Computed values

Calculations on the (11-20) surface of Ba2Zn2O2SeTe (P3m1) (10.5 Å film) with GGA-PBEsol yield an E$_{surf}$ of 0.4 J/m2. With WC, we obtain for the TiZrMgO$_{5}$ (100) surface (C2/m, no. 12) (10.0 Å film) (remark: doubtful: it includes the strain energy of another functional's geometry) an E$_{surf}$ of 1.3 J/m2. With GGA-PBEsol, we obtain for the (001) surface of FePt2 (I4/mmm) (11.3 Å film) an E$_{surf}$ of 1.9 J/m2. Calculations on the InTlF$_{3}$ (110) surface (C2/m, no. 12) (12.5 Å film) with r2SCAN+SOC (remark: doubtful: it includes the strain energy of another functional's geometry) yield an E$_{surf}$ of 0.2 J/m2. Calculations on the Hf$_{4}$NO (110) surface (P2$_{1}$/c, no. 14) (9.3 Å film) with HSE06 (remark: doubtful: it includes the strain energy of another functional's geometry) yield an E$_{surf}$ of 2.4 J/m2. Calculations on the V$_{2}$NbC (010) surface (Cmcm, no. 63) (8.8 Å film) with r2SCAN+D3(BJ)-ATM yield an E$_{surf}$ of 3.3 J/m2. Calculations on the Sc$_{5}$YS$_{6}$ (010) surface (C2/m, no. 12) (5.5 Å film) with HISS+SOC (remark: doubtful: it includes the strain energy of another functional's geometry) yield an E$_{surf}$ of 1.0 J/m2. With mBEEF, we obtain for the NiRhNb (010) surface (Amm2, no. 38) (7.2 Å film) (remark: doubtful: it includes the strain energy of another functional's geometry) an E$_{surf}$ of 2.5 J/m2. With BLYP, we obtain for the (010) surface of LaZn2GaGe (Imm2) (8.6 Å film) (remark: doubtful: it includes the strain energy of another functional's geometry) an E$_{surf}$ of 0.6 J/m2. Calculations on the Zn$_{3}$Cd$_{2}$S$_{2}$Se$_{3}$ (100) surface (Imm2, no. 44) (8.0 Å film) with BEEF-vdW (remark: doubtful: it includes the strain energy of another functional's geometry) yield an E$_{surf}$ of 0.3 J/m2. Calculations on the RuNbTa$_{2}$ (110) surface (Fm$\bar{3}$m, no. 225) (11.3 Å film) with r2SCAN+SOC yield an E$_{surf}$ of 2.7 J/m2. With r²SCAN, we obtain for the (101) surface of Mg2PdSn2 (I41/amd) (9.1 Å film) an E$_{surf}$ of 0.6 J/m2.